Calculated properties

formula	space group	functional	structural energy difference relative to the Pmma form [meV per atom]
MoCu	Pm-3m	RPA@r²SCAN	258.7